We ran HSE06 on r2SCAN geometries on a Ga atom (bonded to 4 O; 3.02 Å from the defect) at interstitial H (charge -1; as a hydroxyl; nearest metals Ga at 2.3 Å, Zn at 2.6 Å, Ga at 2.6 Å, In at 2.8 Å and Zn at 2.9 Å) in amorphous indium gallium zinc oxide with an atomic ratio of In:Ga:Zn = 1:4:1 (remark: such values missed their lab check; a learned potential made the glass; metals trap two of the electrons, and in HSE06 such forms are almost never as stable as charge +1; includes a lasting rearrangement of the glass) and found that its ⁷¹Ga QCC (C_Q) is -15.3 MHz.